DFT results

- VAgP$_2$Se$_6$ [P1]: r2SCAN+U+rVV10 density 4.90 g/cm3
- Ga$_4$Nb$_5$ [P6$_3$/mcm]: r²SCAN density 8.28 g/cm3, energy relative to competing phases 16 meV atom⁻¹, cohesive energy per atom 5.26 eV per atom, D(E$_F$) 0.37 per eV per atom
- Ni$_4$ScAs$_2$ [P4$_2$/mnm]: r²SCAN density 7.75 g/cm3, energy relative to competing phases -20 meV atom⁻¹, cohesive energy per atom 4.66 eV per atom, D(E$_F$) 0.62 per eV per atom
- AlNb$_4$C$_3$ [P6$_3$/mmc], non-spin-polarized: r²SCAN density 6.95 g/cm3, cohesive energy per atom 7.17 eV per atom, D(E$_F$) 0.28 per eV per atom; vs measured: AlNb4C3 (413 MAX phase, P63/mmc): density = 7 g/cm³
- RuTiGe [Ima2]: r²SCAN density 8.28 g/cm3, energy relative to competing phases 7 meV atom⁻¹, cohesive energy per atom 5.68 eV per atom, D(E$_F$) 0.30 per eV per atom
- CaCu4As3 [P4/mmm]: r²SCAN density 6.46 g/cm3, energy relative to competing phases 18 meV atom⁻¹, cohesive energy per atom 3.64 eV per atom, D(E$_F$) 0.26 per eV per atom
- ZnCu$_3$Mg$_2$ [P6$_3$/mmc]: r2SCAN+rVV10 density 5.92 g/cm3, energy relative to competing phases -3 meV atom⁻¹, cohesive energy per atom 3.11 eV per atom, D(E$_F$) 0.34 per eV per atom
- thortveitite-type Mn$_2$P$_2$O$_7$: r2SCAN+U density 3.71 g/cm3, energy relative to competing phases -30 meV atom⁻¹; vs measured: density = 3.707 g/cm³
- Ru$_2$LiB$_2$ [Cmmm]: r²SCAN density 7.76 g/cm3, energy relative to competing phases 130 meV atom⁻¹, cohesive energy per atom 5.54 eV per atom, D(E$_F$) 0.39 per eV per atom
- HfCu$_2$Ca$_2$S$_5$ [C2/m]: r²SCAN density 4.70 g/cm3, energy relative to competing phases 18 meV atom⁻¹, cohesive energy per atom 4.89 eV per atom
- rutile MnF2 [P42/mnm]: r²SCAN density 3.95 g/cm3, cohesive energy per atom 4.55 eV per atom; vs measured: density = 3980 kg/m³ (tetragonal, 298 K), cohesive energy = 294.8 kcal/mol
- SnPt$_2$Se$_3$ [P$\bar{3}$m1]: r2SCAN+rVV10 density 9.78 g/cm3, energy relative to competing phases 118 meV atom⁻¹, cohesive energy per atom 4.40 eV per atom, D(E$_F$) 0.48 per eV per atom
- Y$_4$Ba$_3$O$_9$ [R32]: r2SCAN+rVV10 density 5.60 g/cm3, energy relative to competing phases 31 meV atom⁻¹, cohesive energy per atom 6.62 eV per atom
- CrGaTeO$_6$ [P4$_2$nm]: r2SCAN+rVV10 density 6.18 g/cm3, energy relative to competing phases 1 meV atom⁻¹, cohesive energy per atom 4.78 eV per atom
- Ni$_{10}$SrSb$_6$ [Pnma]: r²SCAN density 8.03 g/cm3, energy relative to competing phases 55 meV atom⁻¹, cohesive energy per atom 3.97 eV per atom, D(E$_F$) 0.40 per eV per atom
- SnGe$_2$As$_3$ [C2/m]: r2SCAN+rVV10 density 5.38 g/cm3, energy relative to competing phases 30 meV atom⁻¹, cohesive energy per atom 3.50 eV per atom
- Al$_5$InCa$_5$ [P$\bar{6}$m2]: r²SCAN density 2.67 g/cm3, energy relative to competing phases 11 meV atom⁻¹, cohesive energy per atom 3.17 eV per atom, D(E$_F$) 0.43 per eV per atom
- Ti$_2$HfC$_2$ [R$\bar{3}$m]: r²SCAN density 7.53 g/cm3, energy relative to competing phases 71 meV atom⁻¹, cohesive energy per atom 7.03 eV per atom, D(E$_F$) 0.55 per eV per atom
- Zn$_3$Pt$_2$Sm [P6/mmm]: r²SCAN density 11.74 g/cm3, energy relative to competing phases -4 meV atom⁻¹, D(E$_F$) 0.40 per eV per atom
- PtCa$_2$O$_4$ [Cmmm]: r²SCAN density 5.59 g/cm3, energy relative to competing phases 6 meV atom⁻¹, cohesive energy per atom 5.22 eV per atom
- β-CrAsO$_4$: r2SCAN+U density 4.70 g/cm3, energy relative to competing phases 19 meV atom⁻¹
- Ta3Te4S2 [C2/m]: r2SCAN+D4 density 8.10 g/cm3, energy relative to competing phases 66 meV atom⁻¹, D(E$_F$) 0.31 per eV per atom
- rock-salt YTe: r²SCAN density 6.14 g/cm3, cohesive energy per atom 4.71 eV per atom, D(E$_F$) 0.573 per eV per atom
- Bi$_4$Cs$_2$Se$_7$ [P2$_1$/m]: r2SCAN+rVV10 density 6.39 g/cm3, energy relative to competing phases -4 meV atom⁻¹, cohesive energy per atom 3.12 eV per atom